Q: What does PBE give for FeNiB2 (Pmn21) (+2.25% shear strain between [001] and [010]) (remark: doubtful)?
A: The D(E) averaged from about 0.2 eV below to about 0.2 eV above EF is 0.384 states/eV per atom.

Task: estimate the PBE result for PdCr2RuP4 (P-3m1) (+1.2% biaxial strain in the (0001) plane).
Answer: D(E) averaged from about 0.2 eV below to about 0.2 eV above EF 0.558 states/eV per atom, strain energy 2.142 meV atom⁻¹ and average in-plane stress (σxx + σyy)/2 (tensile > 0) 2.420 GPa